Os(Si) in 4H-carborundum (4H polytype, charge -1, spin 1/2, on the hexagonal site of Si, about Cs symmetry, nucleus: Si with 4 C at 1.85 to 1.90 Å, 3.09 Å from the atom with the most spin, mean of 2 alike) was studied in r2SCAN on HSE06 geometries, where its Voronoi atomic spin population ρ equals 0.043 electrons.
A Si atom (bonded to H and 3 C) of intact adsorbed SiHMe3 on fluorinated monoclinic HfO2(-111), with 18.3 F per nm² (coverage 0.76 per nm²) was studied in r2SCAN+rVV10 (remark: the surface is metastable, as it has a lower form; a bond of the surface opens), where its silicon–hydrogen bond length equals 1.54 angstrom, its shortest Si–C bond length equals 1.85 angstrom, its length of the longest silicon–carbon bond equals 1.86 angstrom and its z coordinate relative to the highest non-hydrogen atom of the slab without adsorbate equals 1.4 angstrom.
The reaction Zr* + 4 F* + 2 PMe3(g) → Zr vacancy + ZrF4(PMe3)2(g) at a top Zr atom (originally bonded to 6 F; already out on the surface, 6.4 Å from its lattice site) on fluorinated (-111) surface of monoclinic ZrO2 with 18.0 F atoms per nm² (in a rebuilt form of the surface, 1.33 nm² cell) was studied in ωB97M-V//r2SCAN+rVV10 (remark: not checked against measurements; the surface has many rebuilt forms, and lower ones may exist; the surface is metastable, as it has a lower form), where its net reaction energy per atom removed equals 0.96 eV.
Within RPBE on rescaled PBEsol geometries, the open step along [11-2] on the N-ended (111) surface of TiN in Fm-3m (unreconstructed, one layer high, from the vicinal (7 11 9) surface with terraces 13.4 Å wide, second lowest-energy edge termination in PBEsol at midway chemical potentials, whose least coordinated atom is N with 2 neighbours, stoichiometric) (remark: such dipoles came out smaller than the few measured ones) is found to have a step dipole moment per repeat unit (positive when it reduces the work function) of 0.786 D.
Within GGA-PBEsol, perovskite SrZrO3 with 4 Sn for Zr in 8 formula units (one quasi-random cell, stress-free) (remark: not checked against measurements) is found to have an energy measured from the phase-separated perovskites 0.5 SrZrO3 + 0.5 SrSnO3 of -45.3 meV per formula unit.
An ordered monolayer of the alkyne C6H10 (R-C≡CH → RCC* + ½ H2, R = butyl) on bare NiAl(110) (3.46 molecules per nm², 2 per cell) was studied in optB88-vdW on rev-vdW-DF2 geometries (remark: not checked against measurements), where its average reaction energy per adsorbate (uncoated surface and gas as reference, negative = favourable) equals -1.42 eV.
Within LDA, monoclinic (P21/c) HfO2 with Y on 6.25% of the cation sites and H on 3.12% of the anion sites (stress-free, one quasi-random Hf30Y2O62H2 cell) is found to have an orientationally averaged static dielectric constant, clamped cell of 17.0, a smallest principal value of εr^S (static) of 14.1, a median principal value of the static relative permittivity tensor, constant strain of 17.7 and a largest principal static dielectric constant at fixed strain of 19.2.
Within r2SCAN+rVV10, the etch step (*Si)2(*SiBr)SiBr + H2O(g) → (*Si)2(*SiBr)Si(OH) + HBr(g) (H2O replacing Br) on silicon (100) surface in the 2×1 reconstruction with one bromine atom at each end of every dimer (1.18 nm² cell) (remark: the saddle covers only a later part of the step; the saddle may be that of another motion) is found to have a Si-O distance at the transition state (a bond that the reaction forms) of 1.67 Å, a Br-H distance at the transition state (a bond that the reaction forms) of 1.47 Å, a scissile O–H bond length in the transition structure of 1.58 angstrom and a scissile Si–Br bond length in the transition structure of 3.91 angstrom.
Zr(Ga) in gallium monophosphide (net spin 0 μB at charge +1 and 1 μB at charge 0) was studied in r²SCAN (remark: such energies were too low in their lab check), where its vertical PL energy, conduction band electron captured by the defect at q = +1 equals 0.68 eV, its vertical excitation energy from the defect level to the CBM, initial charge state 0 equals 0.86 eV, its vertical PL energy, valence band hole captured by the defect at q = 0 equals 0.98 eV and its vertical photoionization energy for hole emission from charge state +1 equals 1.16 eV.
Within HSE06 on r2SCAN+rVV10 geometries, layered hexagonal ZnO alloyed with Cd (8.33% of the cation sublattice), flat layers imposed (clamped to the wurtzite phase's (0001) plane at 0% biaxial strain, one quasi-random Zn44Cd4O48 cell) (remark: not checked against measurements) is found to have a relative energy with respect to the wurtzite film of 291.0 meV per formula unit.
Within LAK on r2SCAN geometries, a Ga atom (bonded to 4 O; 3.31 Å from the defect) at an O vacancy holding one H (charge -1; as H on metal; the missing O was bonded to 2 Ga and 2 Zn; nearest metals Ga at 1.8 Å, Zn at 2.2 Å, Ga at 2.4 Å, Zn at 3.3 Å and Ga at 3.6 Å) in amorphous 1:3:2 indium-gallium-zinc oxide (remark: such values missed their lab check; a learned potential made the glass; metals trap two of the electrons, and in HSE06 such forms are almost never as stable as charge +1) is found to have a ⁷¹Ga quadrupole coupling constant (C_Q) of -19.7 MHz.
Within LAK on r2SCAN geometries, an In atom (bonded to 5 O at 2.08 to 2.20 Å) in amorphous In-Ga-Zn oxide (In:Ga:Zn = 3:2:1) (defect-free, quenched sample 3) (remark: such values missed their lab check, which had only other elements; a learned potential made the glass) is found to have a C_Q(¹¹⁵In) of 220 MHz.
the reaction Ir(CH2CHCHCH2)(Cp)* → Ir(cyclo[CCHCHCHCH])(CH2CHCHCH2)* + H* on Ir(211) precovered with 5.5 H per nm² (1.82 nm² cell) was studied in rev-vdW-DF2 (remark: this method missed its lab check on clean surfaces' barriers), where its forward activation barrier from the adsorbed reactant equals 0.64 eV, its transition-state energy relative to the gas-phase reactant equals -2.68 eV and its transition-state energy relative to that on the clean surface, both referenced to the gas phase equals 1.48 eV.
Cleavage along the (110) plane of cubic hafnium(IV) carbide in Fm-3m was studied in r²SCAN (remark: this method missed its lab check; leaves out plastic flow and lattice trapping), where its Griffith K_Ic for the least tough crack-front direction equals 1.67 MPa m^0.5 and its maximum Griffith mode-I fracture toughness over crack-front directions equals 1.69 MPa m^0.5.
The reaction Cu* + Cl* + Hdmae(g) → Cu(dmae)* + HCl(g) (dmae = 2-dimethylaminoethoxide) at a top Cu atom (originally bonded to 4 Cl) on CuCl2 (001) surface (1.67 nm² cell) was studied in rev-vdW-DF2//r2SCAN+rVV10 (remark: not checked against measurements; a lower magnetic state may exist; its electronic state is in doubt), where its reaction energy ΔE for taking up the ligand equals 0.10 eV.
the reaction Rh(acac)(cod)* → Rh(acac)* + cod* on Rh(211) (acac: acetylacetonate, cod: 1,5-cyclooctadiene) was studied in r2SCAN+rVV10//rev-vdW-DF2 (remark: the same calculation in rev-vdW-DF2 missed its lab check; the barrier may be too low, as DFT didn't follow the whole path; the barrier may be far too high, as the path may not begin at the reactant's lowest pose; DFT didn't follow the whole path; the slab's lower magnetic state isn't used), where its forward activation barrier from the adsorbed reactant equals 0.65 eV and its transition-state energy relative to the gas-phase reactant equals -3.60 eV.
Within G0W0@ωB97X-D3(BJ)//ωB97X-D3(BJ), gaseous Fe(dmbd) (name: (2,3-dimethylbutadiene)iron) (remark: not checked against measurements) is found to have a binding energy of occupied level 7, counted from the highest, with levels of like energy grouped of 10.7 eV, a binding energy of occupied level 8, counted from the highest, with levels of like energy grouped of 10.8 eV, a binding energy of occupied level 9, counted from the highest, with levels of like energy grouped of 10.9 eV, a binding energy of occupied level 10, counted from the highest, with levels of like energy grouped of 11.0 eV, a binding energy of occupied level 11, counted from the highest, with levels of like energy grouped of 11.4 eV and a binding energy of occupied level 12, counted from the highest, with levels of like energy grouped of 11.9 eV.
a gold adatom on niobium (110) was studied in r2SCAN+rVV10, where its shortest distance to an Nb atom at the transition state of the lowest-barrier hop equals 2.65 angstrom, its height above the topmost atom of the clean surface at the saddle point of the lowest-barrier hop equals 2.12 angstrom, its Bader partial charge at the lowest-barrier hop's transition state equals -0.73 e and its magnitude of the adatom's Hirshfeld magnetic moment (spin only) at the easiest hop's transition state equals 0.00 Bohr magnetons.
Within HSE06 on r2SCAN+rVV10 geometries, zinc-blende-type AlN alloyed with Mg and Sn at cation fractions of 25% and 25%, respectively (stress-free, one quasi-random Al24Mg12Sn12N48 cell) (remark: not checked against measurements) is found to have a valence-band maximum relative to that of the wurtzite phase, aligned at the anions of -0.15 eV and a LUMO level relative to the wurtzite phase's LUMO, aligned at the anions of -0.07 eV.
An O atom (bonded to 1 In and 3 Zn at 1.95 to 2.12 Å) in amorphous In-Zn oxide (In:Zn = 1:2) (defect-free, quenched sample 3) was studied in r2SCAN with semicore states (remark: such values missed their lab check; a learned potential made the glass), where its oxygen-17 quadrupolar coupling C_Q equals -2.16 MHz.
Within r²SCAN, an O atom (bonded to 1 In and 2 Ga; 2.44 Å from the defect) at interstitial H (charge +1; as a hydroxyl; nearest metals Ga at 2.4 Å, In at 2.6 Å, Ga at 3.1 Å, Ga at 3.2 Å and In at 3.2 Å) in amorphous In-Ga oxide (In:Ga = 1:2) (remark: such values missed their lab check; a learned potential made the glass; includes a lasting rearrangement of the glass) is found to have an oxygen-17 quadrupolar coupling C_Q of 4.92 MHz and a ηQ of 0.37.
Within ωB97M-V/SMD//B3LYP-D4, the hydrolytic ring opening of the silicon nitride model cluster SiF2NH(SiH2NH)2 at the Si–N bond of SiF2-NH with H3PO4 assistance in aqueous solution (3 further explicit waters, etchant at 1 mol/L, associative path) (remark: this method missed its lab check) is found to have a Gibbs free energy of the reactant complex relative to the separated reactants at 25 °C of 33.4 kJ mol⁻¹, a Gibbs free energy of the first intermediate (adduct) relative to the separated reactants at 25 °C of 31.6 kJ mol⁻¹, a G(TS2) − G(separated reactants) for H transfer at 25 °C of 34.3 kJ mol⁻¹, a Gibbs free energy of the second intermediate (adduct) relative to the separated reactants at 25 °C of 8.0 kJ mol⁻¹, a Gibbs free energy of TS3 (Si-O bond formation) relative to the separated reactants at 25 °C of 38.2 kJ mol⁻¹ and a Gibbs free energy change for forming the third intermediate (adduct) from the isolated reactants at 25 °C of 6.6 kJ mol⁻¹.
Within DD-PBE0 on HSE06 geometries, a Ti(Al)-Ge(Al) pair in aluminium nitride (charge -1, spin 1/2, about Cs symmetry, nucleus: N with 3 Al at 1.80 to 2.00 Å and 1 Ti at 1.88 Å, 1.88 Å from the atom with the most spin) is found to have a ¹⁴N Fermi contact hyperfine constant of -4.01 MHz, a ¹⁴N dipolar HFCC A_dip (A∥ = A_iso + 2A_dip) of -0.40 MHz, a CQ(¹⁴N) of 1.06 MHz and a Voronoi atomic spin population ρ of -0.010 electrons.
Within ωB97M-V/C-PCM//B3LYP-D4, the wet-etch step in which aqueous OH⁻ breaks the Ga-Sb bond of the GaSb cluster model GaCl2(H2O)-SbH2 (3 further explicit waters, etchant at 1 mol/L, hydrolysis) (remark: this method missed its lab check; the metal has fewer neighbors than in many solids, so may react far more easily than its film; the metal may hold too few waters; ωB97M-V's barriers on metals are below measured ones) is found to have a Gibbs free energy barrier at 25 °C (largest rise from the reactants or any preceding minimum) of 88.2 kJ mol⁻¹ and a lg(k/s⁻¹) per bond from Eyring theory at 25 °C and c(etchant) = 1 mol/L of -2.7.